{"formula": "a-InGaZnO4 with OH coverage of 6.9 nm⁻²", "case": "C atom (in C2H7O3Sn; bonded to 3 H and O; one of 2 alike) of the adsorbed product of the step O-Sn(OMe)3* + H2O → O-Sn(OH)(OMe)2* + MeOH (earlier: Sn(OMe)4 monomer binds at O-H and loses OMe as MeOH), adsorbate coverage of 0.86 per nm²", "xc": "r2SCAN on r2SCAN+rVV10 geometries", "remark": "one small patch, and a learned potential made the glass; the surface is metastable, as it has a lower form; the product may have lower forms", "Q_Bader of C (ground state) [e]": 0.53, "Bader charge on core-ionised C, counting the hole's positive charge [e]": -0.58, "Bader electron gain ΔN of the adsorbate in response to core ionization (overestimates the transferred charge)": 0.16}
{"formula": "Al0.25Ga0.75N grown pseudomorphically on GaN(0001)", "case": "Ga atom (bonded to 1 H at 1.83 Å and 4 N at 1.97 to 2.03 Å; bonded to the added H; 3.5 Å into the GaN from the interface at the Ga face (0001) of GaN) at interstitial H (charge -1; 2.9 Å into the GaN from the interface at the Ga face (0001) of GaN) in a stack", "xc": "PBEsol ΔSCF on HSE06 geometries", "remark": "atoms' shifts narrowly missed their lab check; one small model of the interface; the alloy is an ordered stand-in", "Ga 2p BE shift (reference: mean line position inside defect-free GaN) [eV]": -0.64, "initial-state component of the Ga 2p binding-energy shift, referenced to the average peak position inside the pristine GaN [eV]": -0.63, "Ga 2p core-level shift due to final-state screening, measured from the interior average of the GaN with the defect absent [eV]": -0.01}
{"formula": "H-terminated Ge(111)", "case": "neutral Te atom on Ge's site, 1.25 nm² surface cell", "xc": "HSE06-D3(BJ)//r2SCAN+rVV10", "remark": "r2SCAN+rVV10 missed its lab check; includes a rearrangement of the surface", "layer-8-to-layer-2 segregation energy, negative if favored [eV]": -0.99, "segregation energy to the third atomic layer, referenced to the eighth layer (negative if favorable) [eV]": -0.88}
{"formula": "HfSiO4 (hafnium(IV) silicate)", "sg": "No. 141", "case": "Bi dopant on a Hf site, charge state 0, S = 1/2, approximately D_2d symmetry", "xc": "DD-PBE0 on HSE06 geometries", "total spin population on the Bi atoms [electrons]": 0.27, "total spin population on the Hf atoms [electrons]": -0.01, "total spin population on the O atoms [electrons]": 0.72, "total spin population on the Si atoms [electrons]": 0.02}
{"formula": "monoclinic hafnium(IV) oxide", "case": "La dopant on a Hf site paired with a Zr dopant on a Hf site, q = +1, S = 1, approximate C1 symmetry", "xc": "DD-PBE0 on HSE06 geometries", "total spin population on the Hf atoms [electrons]": -0.04, "total spin population on the La atoms [electrons]": 0.04, "total spin population on the O atoms [electrons]": 2.03, "total spin population on the Zr atoms [electrons]": -0.03}
{"formula": "α-quartz silicon(IV) oxide", "sg": "No. 154", "case": "Ga dopant on a Si site paired with a Na interstitial defect, charge +1, spin 1/2, about C1 symmetry, nucleus: Si with 4 O at 1.59 to 1.70 Å, 1.7 Å from the atom with the most spin", "xc": "DFT-HSE06", "remark": "HSE06, which gave the structure, may spread the hole too far", "spin-up minus spin-down electron count in the atom's Voronoi cell [electrons]": -0.011, "spin-up minus spin-down s occupation in the atom's PAW sphere [electrons]": -0.004, "integrated p spin density inside the atomic PAW sphere [electrons]": -0.009, "N_d↑ − N_d↓ in the atom's PAW sphere [electrons]": -0.003}
{"formula": "step HCOOH* → HCO* + OH* on the (10-15) surface of ruthenium precovered with 1.8 (Cp) per nm²", "case": "surface cell area 1.69 nm²", "xc": "optB88-vdW//rev-vdW-DF2", "remark": "the same calculation in rev-vdW-DF2 missed its lab check on clean surfaces' barriers; the clean surface's cell may differ in width", "ΔE_TS relative to the clean surface (gas-phase reference for both) [eV]": 0.08}
{"formula": "Si- and Ti-codoped o-HfO2 (Pca2₁), Si at 6.25% and Ti at 6.25% of the cation sublattice", "case": "no applied stress, random alloy modelled by one Hf28Si2Ti2O64 SQS, single-domain, axis convention: 1 the longest axis, 3 parallel to P on the fluorite-referenced branch", "xc": "DFT-r2SCAN", "remark": "not checked against measurements; the polar phase is strongly distorted; uncertain, as one strain is very soft", "piezoelectric strain constant d33 [pm/V]": -10.7, "piezoelectric strain constant d31 [pm/V]": -22.3, "piezoelectric strain constant d32 [pm/V]": 7.3, "piezoelectric strain constant d15 [pm/V]": -18.0, "piezoelectric strain constant d24 [pm/V]": 7.6}
{"formula": "amorphous GaZnO_x (Ga/Zn = 1/1)", "case": "O atom (neighbours Ga at 1.83 Å (which has 4 O), Zn at 1.93 Å (4 O), Ga at 2.04 Å (5 O)), no defects, quench #7, broadening = 1 eV, energy calibrated to expt. ZnO peak", "xc": "r2SCAN with half a core hole", "remark": "such values missed their lab check; a learned potential made the glass", "E_onset (O K-edge, σ = 0.25 Mb) [eV]": 532.21, "normalized first moment of the O K-edge XAS spectrum over 528–548 eV [eV]": 539.05, "position of the 1st of 3 absorption peaks at the O K edge [eV]": 534.4, "O K-edge photoabsorption peak location (no. 2 of 3) [eV]": 535.8, "O K-edge XANES peak position (peak 3 of 3) [eV]": 541.0}
{"formula": "bare α-Al2O3 (0001) substrate", "case": "Ti atom (bonded to 4 F, and to 3 O of the surface) of intact adsorbed TiF4, adsorbate coverage of 0.73 per nm²", "xc": "r2SCAN ΔSCF on r2SCAN+rVV10 geometries", "remark": "not checked against measurements; partly dissociated, with a bond stretched by over 18%; less sure for a transition metal in a compound", "initial-state contribution to the titanium 2p3/2 chemical shift from titanium with 4 bonded fluorine neighbours in TiF4 vapour [eV]": 0.27}
{"formula": "one substitutional Ir at a first-layer Si site on Si/Ti-terminated TiSi2(131) (C54 structure)", "case": "indexed with a < b < c", "xc": "rev-vdW-DF2", "remark": "this method missed its lab check on pure metals; metastable, as a structure with a displaced host atom lies lower", "Ir_Si defect formation energy with chemical potentials from solid Ir and solid Si [eV]": 0.63, "E_seg (vs. equivalent site 4.6 Å deep, negative when this site is preferred) [eV]": -0.37}
{"formula": "gas-phase protolytic ligand exchange between HfF4 and (CH3)2NNH2 forming Hf(CH3N(CH3)NH)F3 and HF", "xc": "PW6B95-D3(BJ)//ωB97X-D3(BJ)", "remark": "the same calculation in ωB97M-V missed its lab check on transition metals' reaction enthalpies", "heat of reaction ΔH at 298 K [kJ mol⁻¹]": 48.7}
{"formula": "gaseous Rh(NMe2)2", "case": "name: bis(dimethylamido)rhodium", "xc": "CCSD(T)//ωB97X-D3(BJ)", "remark": "not checked against measurements; this method's vertical and adiabatic electronic energies are in an impossible order, so at least one is poor", "EA_vert [eV]": 1.14}
{"formula": "vacuum-separated Hf0.5Zr0.5O2 (111) slab containing 5 cation planes and constructed from the non-centrosymmetric orthorhombic structure (space group Pca2_1)", "case": "c as the polar axis, Hf and Zr alternating plane by plane, 4 O removed from each face of the 45 Å² slab cell with 2 F added for each one", "xc": "PBEsol on r2SCAN+rVV10 geometries", "remark": "not checked against measurements; includes the effect of the field from its faces' net charge", "surface excess energy per unit area, averaged over the top and bottom surfaces and referenced to the crystal and free HF and H2O at 0 K [J/m^2]": -0.932, "energy with respect to the bulk monoclinic (P21/c) phase and isolated HF and H2O molecules at 0 K [meV per cation]": -208.9}
{"formula": "Mg-doped 4H-SiC (P6₃mc, 1.56% of Si sites substituted, 7.6×10²⁰ cm⁻³)", "case": "charge-neutral periodic doping, quasicubic site bonded to 4 carbon atoms, cell fixed to the undoped r2SCAN lattice, dopant site symmetry 3m, no spin-orbit interaction", "xc": "DFT-r2SCAN", "remark": "not checked against measurements; another form is close in energy, and other methods may prefer it; the valence band edge is ill-defined", "energy of the lowest minority-spin VBM-derived level relative to the undoped VBM [eV]": -0.085, "spectral weight of the lowest-energy component of the split valence band maximum in the minority-spin channel [%]": 76, "doping-induced shift of the second-lowest level of the split valence band edge (minority spin) [eV]": 0.513, "VBM spectral weight in the second lowest of its split levels (minority spin) [%]": 22}
{"formula": "Ir(111)-(2×2)-O (fcc hollow, 1/4 ML)", "case": "band of the bend of CH bonded to two C and Pt (mixed with the bend of CH bonded to two C, Ir and Pt; the 2nd highest in wavenumber of 6 such; one mode per cell) at the reacting site after the step Pt(MeCp)Me3 → C9H15Pt* + H* (Pt(MeCp)Me3 dissociates at a C-H bond of the ring's methyl), cell area 1.0 nm²", "xc": "rev-vdW-DF2", "remark": "such values missed their lab check in r2SCAN+rVV10; the product may have lower forms", "harmonic frequency [cm-1]": 1211}
{"formula": "Si vacancy decorated with 2 H atoms near the interface of HfSiO4 on Si(001)", "case": "top interface HfSiO4/Si(001), no. 1, 3.1 Å on the Si side", "xc": "DFT-r2SCAN", "remark": "one site in one model; includes a wider rearrangement of the stack; the defect moves or rebonds away from this site; not checked against measurements", "binding energy (positive if bound) relative to 2 separate atoms of interstitial H 7.9 Å into the Si (Fermi level at the VBM of Si) [eV]": 2.54, "binding energy (positive if bound) relative to 2 separate atoms of interstitial H 7.9 Å into the Si (Fermi level at mid-gap of Si) [eV]": 3.30, "binding energy (positive if bound) relative to 2 separate atoms of interstitial H 7.9 Å into the Si (Fermi level at the CBM of Si) [eV]": 3.24}
{"formula": "a-InGaZnO (In:Ga:Zn = 1:4:1)", "case": "O atom (bonded to 1 In and 2 Ga; 2.66 Å from the defect) at an O vacancy (charge +2; the missing O was bonded to 1 In, 1 Ga and 1 Zn; nearest metals Ga at 2.4 Å, Zn at 2.6 Å, In at 2.6 Å, Ga at 2.8 Å and Ga at 2.9 Å)", "xc": "DFT-r2SCAN", "remark": "such values missed their lab check; a learned potential made the glass", "oxygen-17 quadrupolar coupling C_Q [MHz]": 5.41, "η (EFG)": 0.39}
{"formula": "one Cl atom on free-standing monolayer h-BN with a six-atom pore (one ring) whose 6 edge atoms are each terminated by one H", "case": "at the top of the permeation barrier", "xc": "rev-vdW-DF2 on r2SCAN+rVV10 geometries", "total m_spin [μB]": 1}
{"formula": "decomposition of *Al(C2H5)3 to *Al(C2H5)2 and *C2H5 over Al-terminated θ-CuAl2(001) already covered by 6.2 I adatoms per nm²", "case": "surface cell area 1.46 nm²", "xc": "RPBE//rev-vdW-DF2", "remark": "the reactant is unbound in this method, so this means little", "E_a from the adsorbed reactant [eV]": 1.90}
{"formula": "Te-substituted InSb (F-43m, 6.25% Te occupancy on the Sb site, 9.0×10²⁰ cm⁻³)", "case": "neutral dopant repeated periodically, cell clamped at the dopant-free r2SCAN+rVV10 lattice, SO coupling ignored", "xc": "LAK on r2SCAN geometries", "remark": "the same calculation in HSE06 missed its lab check; the sampled k-points may miss some valleys", "Fermi energy referenced to the VBM [eV]": 1.343, "increase in the optical gap ΔE_g,opt [eV]": 1.067, "electron optical effective mass [m0]": 0.215, "bare plasma energy [eV]": 2.40}
{"formula": "clean GaN(10-10) (ε_∥ = +1.5%)", "case": "reaction Ga(CH3)3(g) → Ga(CH3)2* + CH3* (dissociative adsorption; Ga(CH3)2 goes to the N atom and CH3 to the Ga atom) at two bonded surface atoms (bare Ga and bare N), 1.35 nm² surface cell", "xc": "rev-vdW-DF2//r2SCAN+rVV10", "remark": "not checked against measurements", "adsorption energy before reaction, E(adsorbed) − E(separated) [eV]": -1.29, "reaction energy relative to the separated reactants [eV]": -2.24}
{"formula": "La3Rh4Ge4", "sg": "Immm", "case": "r2SCAN structure, axes a < b < c", "xc": "HSE06 + Boltzmann transport with a constant mean free path", "remark": "the same calculation in r2SCAN missed its lab check; so anisotropic that a polycrystal's value can lie far from the mean", "Hall carrier density at 295 K from the absolute value of the average Hall coefficient [×10²² cm⁻³]": 2.03, "Hall mobility μ_H at 295 K per nanometer of mean free path [cm²/Vs]": 1.28}
{"formula": "clean Rh(111)", "case": "ordered monolayer of the amine C8H19N (R-NH2 → RNH2*, R = octyl)", "xc": "optB88-vdW on rev-vdW-DF2 geometries", "remark": "not checked against measurements; a small difference, which magnifies errors", "grafting energy per additional molecule between grafting densities of 4.02 and 4.60 nm⁻² (negative = favourable) [eV]": -1.0, "grafting energy per additional molecule between grafting densities of 4.60 and 5.36 nm⁻² (negative = favourable) [eV]": -1.4}